r²SCAN+rVV10 run on rhombohedral AsIn5P4 [R3m, #160] finished: net moment = 0.00 μB/atom
r2SCAN run on triclinic Ba2La4Nb2O13 [P-1, #2] finished: net moment = 0.00 μB/atom
r2SCAN run on LaTbMgGa [F-43m] (remark: 4f moments left out) finished: net moment = 0.00 μB/atom
r²SCAN+U run on MnO [P-6m2] finished: net moment = 0.00 μB/atom
r2SCAN run on tetragonal Co12N3Pt4 [I4/mmm, #139] finished: net moment = 1.20 μB/atom
r²SCAN+rVV10 run on monoclinic BN2O6P3 [C2, #5] finished: net moment = 0.00 μB/atom
HSE06 run on orthorhombic Fe2S4Zn [Ama2, #40] finished: net moment = 0.00 μB/atom
r2SCAN run on monoclinic CuLiO2Sr [Cm, #8] finished: net moment = 0.00 μB/atom
r2SCAN run on trigonal Ga2N [P3m1, #156] finished: net moment = 0.00 μB/atom
r²SCAN+U run on CaFeRuO4 [Pmmn] finished: net moment = 0.00 μB/atom
r2SCAN run on orthorhombic B3CoNb2W [Cmcm, #63] (remark: the magnetic order is undecided) finished: net moment = 0.00 μB/atom
r²SCAN+rVV10 run on hexagonal BInS3 [P6_1, #169] finished: net moment = 0.00 μB/atom
r²SCAN+rVV10 run on tetragonal In2O2Sn [I4/mmm, #139] finished: net moment = 0.00 μB/atom
r²SCAN+U+rVV10 run on orthorhombic MnO5RhSe [P2_12_12_1, #19] (remark: the magnetic order is undecided) finished: net moment = 0.50 μB/atom
r2SCAN run on TiTa2FeCoGeC3 [P4mm] (remark: the magnetic order is undecided) finished: net moment = 0.11 μB/atom
r2SCAN run on orthorhombic O5Y2Zn2 [Pca2_1, #29] finished: net moment = 0.00 μB/atom
r²SCAN+U run on trigonal FeGaNiO5Zn [P3m1, #156] finished: net moment = 0.00 μB/atom
HSE06+D3 run on orthorhombic cadmium(II) telluride [Pnnm, #58] finished: net moment = 0.00 μB/atom
r²SCAN+rVV10 run on monoclinic HfPtSe6Te [P2_1/m, #11] finished: net moment = 0.00 μB/atom
r2SCAN run on hexagonal In6Mo7N14 [P6_3/m, #176] finished: net moment = 0.00 μB/atom
r2SCAN run on SrYGaTe4 [P4122] finished: net moment = 0.00 μB/atom
r2SCAN run on trigonal GaNi2Ta3 [P-3m1, #164] finished: net moment = 0.00 μB/atom
r²SCAN+rVV10 run on orthorhombic MgSe3Zr [Imma, #74] finished: net moment = 0.00 μB/atom
r2SCAN run on orthorhombic Br2CsMn2Sb [Cmcm, #63] finished: net moment = 0.00 μB/atom
r²SCAN+U+rVV10 run on vanadium(IV) oxide(M1) (remark: the magnetic order is undecided) finished: net moment = 0.33 μB/atom
r²SCAN+rVV10 run on monoclinic BiTa2V [Cm, #8] finished: net moment = 0.00 μB/atom
r²SCAN+U run on tetragonal As2O7V2 [I4_1md, #109] finished: net moment = 0.00 μB/atom
r2SCAN run on triclinic Ba2Sc2Se5 [P-1, #2] finished: net moment = 0.00 μB/atom
r2SCAN run on orthorhombic Si3Tc [Cmce, #64] finished: net moment = 0.00 μB/atom
r2SCAN run on alpha-silver antimony disulfide [C2/c, #15] finished: net moment = 0.00 μB/atom
r²SCAN+U run on Fe3TiO5F3 [Pm] finished: net moment = 0.42 μB/atom
r2SCAN run on orthorhombic Cs2Sb2Si [Ibam, #72] finished: net moment = 0.00 μB/atom